Computed values

compound, case, method, remark, adsorption energy before reaction (negative if bound) [eV], E(separated products) − E(separated reactants) [eV], energy change from separated reactants to products still adsorbed on the surface [eV], desorption energy of the gaseous product [eV]
"Si(100)-(2×1):H, one H per surface dimer atom", "reaction Si-H* + ZrCl4 → Si-ZrCl3* + HCl (ligand exchange on a hydrogen-ended surface), 1.18 nm² slab cell", ωB97M-V//r2SCAN+rVV10 with a CCSD(T) cluster correction, not checked against measurements, -0.58, 1.29, 0.92, 0.37